Computed values

elementary step CH3C* → CH3* + C* on CoSi2(110) with mixed Co/Si termination by harmonic transition-state theory on optB88-vdW//rev-vdW-DF2 (remark: the same calculation in rev-vdW-DF2 missed its lab check on barriers) -> log10(k_1/s⁻¹), forward step, T = 200 °C -7.5, log10(k_1/s⁻¹), forward step, T = 300 °C -3.9, log10(k_1/s⁻¹), forward step, T = 400 °C -1.4, log10 k_b (s⁻¹ per site, unit coverages) at 300 °C 2.3
reaction Mo(CH2CHCH2)Cp(CO)2* → Mo(CH2CHCH2)Cp(CO)* + CO* on Mo(111) by harmonic transition-state theory on RPBE//rev-vdW-DF2 -> log10(k_1/s⁻¹), forward step, T = 200 °C 6.8, log10(k_1/s⁻¹), forward step, T = 300 °C 8.0, log10(k_1/s⁻¹), forward step, T = 400 °C 8.8, log10 of the probability of reaction per surface impingement from the gas at 300 °C 0.0
*CH3CH2I → *C2H5 + *I on CH3*-precovered Ru(0001), 5.9 CH3* nm⁻², 1.02 nm² of surface per periodic cell by harmonic transition-state theory on RPBE//rev-vdW-DF2 -> log10(k_1/s⁻¹), forward step, T = 200 °C 12.1, log10(k_1/s⁻¹), forward step, T = 300 °C 12.4, log10(k_1/s⁻¹), forward step, T = 400 °C 12.6, log10 k_b (s⁻¹ per site, unit coverages) at 300 °C 3.7
the reaction HCOOH* → COOH* + H* on Rh(111) precovered with 1.3 acac per nm², 1.57 nm² cell, acac: acetylacetonate by harmonic transition-state theory on optB88-vdW//rev-vdW-DF2 (remark: the same calculation in rev-vdW-DF2 missed its lab check on clean surfaces' barriers) -> log10(k_1/s⁻¹), forward step, T = 200 °C 7.2, log10(k_1/s⁻¹), forward step, T = 300 °C 8.1, log10(k_1/s⁻¹), forward step, T = 400 °C 8.8, log10 k_b (s⁻¹ per site, unit coverages) at 300 °C 2.6
reaction CH2C* → CH2* + C* on Al/Cu-terminated η2-CuAl(001) (axes b < c < a) by harmonic transition-state theory on r²SCAN+rVV10//rev-vdW-DF2 (remark: the same calculation in rev-vdW-DF2 missed its lab check on barriers) -> log10(k_1/s⁻¹), forward step, T = 200 °C -8.1, log10(k_1/s⁻¹), forward step, T = 300 °C -4.5, log10(k_1/s⁻¹), forward step, T = 400 °C -1.9, log10 k_b (s⁻¹ per site, unit coverages) at 300 °C -1.7
the reaction HCO* → CH* + O* on Al/Cu-terminated θ-CuAl2(101) by harmonic transition-state theory on optB88-vdW//rev-vdW-DF2 (remark: the same calculation in rev-vdW-DF2 missed its lab check on barriers; the surface itself rearranges) -> log10(k_1/s⁻¹), forward step, T = 200 °C 12.8, log10(k_1/s⁻¹), forward step, T = 300 °C 12.9, log10(k_1/s⁻¹), forward step, T = 400 °C 13.0
reaction C2H6* → 2 CH3* on Al-terminated D023-ZrAl3(110) by harmonic transition-state theory on optB88-vdW//rev-vdW-DF2 (remark: the same calculation in rev-vdW-DF2 missed its lab check on barriers) -> log10(k_1/s⁻¹), forward step, T = 200 °C -15.0, log10(k_1/s⁻¹), forward step, T = 300 °C -10.4, log10(k_1/s⁻¹), forward step, T = 400 °C -7.1, log10 k_b (s⁻¹ per site, unit coverages) at 300 °C -11.2, log10 of the probability of reaction per surface impingement from the gas at 300 °C -21.9
reaction AlH2(acac)* → AlH(acac)* + H* on Al-terminated Ni2Al3(10-11), acac: acetylacetonate by harmonic transition-state theory on RPBE//rev-vdW-DF2 (remark: a bond is so stretched that an adsorbate may be little more than its pieces) -> log10(k_1/s⁻¹), forward step, T = 200 °C 8.9, log10(k_1/s⁻¹), forward step, T = 300 °C 9.7, log10(k_1/s⁻¹), forward step, T = 400 °C 10.3
HN(CH3)2 formation on Al/Ru-terminated RuAl(110) via Al(N(CH3)2) + H → Al + HN(CH3)2 (all species adsorbed) by harmonic transition-state theory on rev-vdW-DF2 (remark: this method missed its lab check on barriers; the saddle is only one stage's, and another may be higher; DFT didn't follow the whole path) -> log10 of the forward rate constant in site⁻¹ s⁻¹ at 200 °C and unit coverages -0.8, log10 of the forward rate constant in site⁻¹ s⁻¹ at 300 °C and unit coverages 1.5, log10 of the forward rate constant in site⁻¹ s⁻¹ at 400 °C and unit coverages 3.1, log10 k_b (s⁻¹ per site, unit coverages) at 300 °C 7.0
reaction Hf(HCl)Cp2NCl* → HfCp2NCl* + HCl* on Hf/N-terminated HfN(100) by harmonic transition-state theory on rev-vdW-DF2 (remark: this method missed its lab check on barriers; a reactant or product has no intact minimum) -> log10(k_1/s⁻¹), forward step, T = 200 °C 12.4, log10(k_1/s⁻¹), forward step, T = 300 °C 12.4, log10(k_1/s⁻¹), forward step, T = 400 °C 12.5
surface step SiH4* + F* → SiH3* + HF* on Si-terminated tetragonal MoSi2(112) with 16.9 F per nm² already adsorbed, 1.24 nm² of surface per periodic cell by harmonic transition-state theory on rev-vdW-DF2 (remark: this method missed its lab check on clean surfaces' barriers; the surface itself rearranges; the layer has a lower arrangement that the search missed; the layer rearranges into a lower form than its reference; may include a further rebuilding of the surface; the barrier may be too low, as DFT didn't follow the whole path) -> log10 of the forward rate constant in site⁻¹ s⁻¹ at 200 °C and unit coverages -14.3, log10 of the forward rate constant in site⁻¹ s⁻¹ at 300 °C and unit coverages -9.6, log10 of the forward rate constant in site⁻¹ s⁻¹ at 400 °C and unit coverages -6.3
the reaction (CH3)2NNH2* → CH3N(CH2)NH2* + H* on Ir(111) precovered with 1.9 hfac per nm², 1.61 nm² cell, hfac: hexafluoroacetylacetonate by harmonic transition-state theory on optB88-vdW//rev-vdW-DF2 (remark: the same calculation in rev-vdW-DF2 missed its lab check on clean surfaces' barriers; may be too fast, as any rise to the separated fragments isn't counted) -> log10(k_1/s⁻¹), forward step, T = 200 °C 4.3, log10(k_1/s⁻¹), forward step, T = 300 °C 5.8, log10(k_1/s⁻¹), forward step, T = 400 °C 6.9
cyclo[CH(SiI3)CHCHCHCH]* dissociating to (Cp)* + SiI3* on the silicon/titanium-terminated C54-TiSi2(131) surface (axes a < b < c) by harmonic transition-state theory on RPBE//rev-vdW-DF2 (remark: it probably has a faster way to split) -> log10(k_1/s⁻¹), forward step, T = 200 °C 12.6, log10(k_1/s⁻¹), forward step, T = 300 °C 12.7, log10(k_1/s⁻¹), forward step, T = 400 °C 12.8, log10 k_b (s⁻¹ per site, unit coverages) at 300 °C -7.9, log10 of the probability of reaction per surface impingement from the gas at 300 °C -2.5
AlH(CH3)2* → Al(CH3)2* + H* on Al/Ni-terminated NiAl(110) with 7.5 preadsorbed CH3 per nm², 0.94 nm² of surface per periodic cell by harmonic transition-state theory on rev-vdW-DF2 (remark: this method missed its lab check on clean surfaces' barriers; the layer rearranges into a lower form than its reference; an adsorbed state may be short-lived; the layer has a lower arrangement that the search missed; counts from the reactant's rearranged layer; the top may be too high, as its layer is in a higher form than the reactant's) -> log10(k_1/s⁻¹), forward step, T = 200 °C 10.7, log10(k_1/s⁻¹), forward step, T = 300 °C 11.1, log10(k_1/s⁻¹), forward step, T = 400 °C 11.4
reaction SiH3CH3* → CH3* + SiH3* on the Co/Si termination of CoSi(100) precovered by Cl at 8.5 per nm², 1.17 nm² of surface per periodic cell by harmonic transition-state theory on rev-vdW-DF2 (remark: this method missed its lab check on clean surfaces' barriers; the surface itself rearranges; the saddle has no imaginary mode on a rigid slab; the layer rearranges into a higher form than its reference, and a lower one may exist) -> log10(k_1/s⁻¹), forward step, T = 200 °C -19.7, log10(k_1/s⁻¹), forward step, T = 300 °C -14.7, log10(k_1/s⁻¹), forward step, T = 400 °C -11.2, log10 k_b (s⁻¹ per site, unit coverages) at 300 °C 0.4
reaction SiHCl3* → SiCl3* + H* on Ni/Si-terminated NiSi(111) precovered with 1.9 (EtCp) per nm², 1.54 nm² of surface per periodic cell by harmonic transition-state theory on optB88-vdW//rev-vdW-DF2 (remark: the same calculation in rev-vdW-DF2 missed its lab check on clean surfaces' barriers; the saddle is mainly another motion than the bond's breaking; may be too fast, as any rise to the separated fragments isn't counted) -> log10(k_1/s⁻¹), forward step, T = 200 °C 8.4, log10(k_1/s⁻¹), forward step, T = 300 °C 9.0, log10(k_1/s⁻¹), forward step, T = 400 °C 9.5